Simulation summary

With DFT (r2SCAN), we obtain for Se segregated at the Σ5 (210)[001] symmetric tilt grain boundary in fcc Cu (most stable interstitial site that displaces no host atom, one solute atom per 0.86 nm²) (remark: this method missed its lab check) a solute segregation energy, referenced to a substitutional site in bulk Cu (negative values favour segregation) of -0.17 eV.